tetragonal AgZr<sub>2</sub>Sc<sub>2</sub> (No. 139), (110) surface plane, 6.7 Å thick layer by DFT (r2SCAN) -> average nearest-neighbor distance 2.949 Å, slab thickness between the outermost nuclei 4.518 Å, minimum atomic pair distance r<sub>min</sub> 2.892 Å